DFT results

Q: What does r2SCAN give for an O atom (bonded to 4 Zn; 3.60 Å from the defect) at interstitial H (charge -1; as H on metal; nearest metals Zn at 1.6 Å, Ga at 1.7 Å, Ga at 3.1 Å, Zn at 3.2 Å and Zn at 3.4 Å) in amorphous GaZnO_x (Ga/Zn = 1/5) (remark: such values missed their lab check; a learned potential made the glass; usually not the lowest form at this charge)?
A: The ¹⁷O quadrupole coupling constant (C_Q) is -2.36 MHz and the asymmetry η<sub>Q</sub> of the quadrupole coupling tensor is 0.20.

Q: What does r2SCAN give for an O atom (bonded to 1 In and 2 Ga; 2.55 Å from the defect) at an O vacancy with one H 3.2 Å away (charge -1; as H on metal; the missing O was bonded to 3 In and 1 Ga; the metals nearest to the vacant site are Ga at 1.7 Å, In at 1.8 Å, In at 2.5 Å, Ga at 3.6 Å and Ga at 3.7 Å) in amorphous InGaO_x (In/Ga = 1/1) (remark: such values missed their lab check; a learned potential made the glass; metals trap two of the electrons, and in HSE06 such forms are almost never as stable as charge +1)?
A: The ¹⁷O quadrupole coupling constant (C_Q) is 4.52 MHz and the asymmetry η<sub>Q</sub> of the quadrupole coupling tensor is 0.84.

Task: estimate the HSE06 on r2SCAN geometries result for an O atom (bonded to 3 In and 1 Ga at 1.88 to 2.30 Å) in amorphous InGaO_x (In/Ga = 2/1) (defect-free, quenched sample 5) (remark: such values missed their lab check; a learned potential made the glass).
Answer: ¹⁷O quadrupole coupling constant (C_Q) 2.11 MHz

Task: estimate the r2SCAN result for an O atom (bonded to 2 In and 2 Zn at 2.01 to 2.27 Å) in amorphous InZnO_x (In/Zn = 5/1) (defect-free, quenched sample 5) (remark: such values missed their lab check; a learned potential made the glass).
Answer: ¹⁷O quadrupole coupling constant (C_Q) 3.68 MHz and asymmetry η<sub>Q</sub> of the quadrupole coupling tensor 0.48

Task: estimate the r2SCAN result for an O atom (bonded to 3 In and 1 Zn; 3.46 Å from the defect) at interstitial H (charge -1; as a hydroxyl; nearest metals Zn at 2.4 Å, In at 2.5 Å, Zn at 2.8 Å, Zn at 2.8 Å and Zn at 2.9 Å) in amorphous InZnO_x (In/Zn = 2/1) (remark: such values missed their lab check; a learned potential made the glass; it may ionize in a larger cell; metals trap two of the electrons, and in HSE06 such forms are almost never as stable as charge +1; includes a lasting rearrangement of the glass).
Answer: ¹⁷O quadrupole coupling constant (C_Q) -2.47 MHz and asymmetry η<sub>Q</sub> of the quadrupole coupling tensor 0.46

Q: What does LAK on r2SCAN geometries give for an O atom (bonded to 1 In and 3 Zn; 3.49 Å from the defect) at interstitial H (charge -1; as H on metal; nearest metals Zn at 1.7 Å, Zn at 1.7 Å, Zn at 2.9 Å, Zn at 3.1 Å and Zn at 3.2 Å) in amorphous In-Zn oxide (In:Zn = 1:5) (remark: such values missed their lab check; a learned potential made the glass; usually not the lowest form at this charge)?
A: The ¹⁷O quadrupole coupling constant (C_Q) is -2.23 MHz.

Q: What does r2SCAN give for an O atom (bonded to 1 In and 3 Zn; 2.65 Å from the defect) at interstitial H (charge -1; as H on metal; nearest metals Zn at 1.7 Å, Zn at 1.7 Å, Zn at 2.6 Å, Zn at 2.7 Å and Zn at 2.9 Å) in amorphous InZnO_x (In/Zn = 1/2) (remark: such values missed their lab check; a learned potential made the glass; usually not the lowest form at this charge; includes a lasting rearrangement of the glass)?
A: The ¹⁷O quadrupole coupling constant (C_Q) is -1.32 MHz and the asymmetry η<sub>Q</sub> of the quadrupole coupling tensor is 0.85.

Q: What does HSE06 on r2SCAN geometries give for an O atom (bonded to 3 Ga; 2.94 Å from the defect) at an O vacancy holding one H (charge +1; as H on metal; the missing O was bonded to 2 Ga and 1 Zn; nearest metals Ga at 1.8 Å, Ga at 2.2 Å, Zn at 2.4 Å, Ga at 2.9 Å and Ga at 3.1 Å) in amorphous GaZnO_x (Ga/Zn = 5/1) (remark: such values missed their lab check; a learned potential made the glass)?
A: The ¹⁷O quadrupole coupling constant (C_Q) is 6.16 MHz.

Q: What does HSE06 on r2SCAN geometries give for an O atom (bonded to 2 In and 1 Ga; 2.87 Å from the defect) at an O vacancy with one H 2.8 Å away (charge -1; as H on metal; the missing O was bonded to 4 In; the metals nearest to the vacant site are In at 1.7 Å, In at 2.0 Å, In at 2.2 Å, In at 2.4 Å and Ga at 3.4 Å) in amorphous In-Ga-Zn-O (In:Ga:Zn = 3:2:1) (remark: such values missed their lab check; a learned potential made the glass; it may ionize in a larger cell; metals trap two of the electrons, and in HSE06 such forms are almost never as stable as charge +1)?
A: The ¹⁷O quadrupole coupling constant (C_Q) is 6.02 MHz.

Task: estimate the HSE06 on r2SCAN geometries result for an O atom (bonded to 1 In and 2 Ga at 1.83 to 2.21 Å) in amorphous InGaO_x (In/Ga = 1/5) (defect-free, quenched sample 4) (remark: such values missed their lab check; a learned potential made the glass).
Answer: ¹⁷O quadrupole coupling constant (C_Q) -4.51 MHz

Q: What does r2SCAN give for an O atom (bonded to 3 In; 2.88 Å from the defect) at an O vacancy holding one H (charge +1; as H on metal; the missing O was bonded to 1 In and 3 Zn; nearest metals Zn at 2.0 Å, In at 2.2 Å, Zn at 2.3 Å, In at 3.0 Å and Zn at 3.1 Å) in amorphous In-Zn oxide (In:Zn = 1:1) (remark: such values missed their lab check; a learned potential made the glass; includes a lasting rearrangement of the glass)?
A: The ¹⁷O quadrupole coupling constant (C_Q) is 2.56 MHz and the asymmetry η<sub>Q</sub> of the quadrupole coupling tensor is 0.14.

Q: What does r2SCAN give for an O atom (bonded to 4 In; 3.55 Å from the defect) at an O vacancy (charge 0; the missing O was bonded to 4 In; nearest metals In at 2.0 Å, In at 2.1 Å, In at 2.3 Å, In at 2.8 Å and In at 3.4 Å) in In<sub>2</sub>O<sub>3</sub> in the amorphous state (remark: such values missed their lab check; a learned potential made the glass; the structure isn't a minimum in HSE06; it may ionize in a larger cell)?
A: The ¹⁷O quadrupole coupling constant (C_Q) is 0.92 MHz and the asymmetry η<sub>Q</sub> of the quadrupole coupling tensor is 0.61.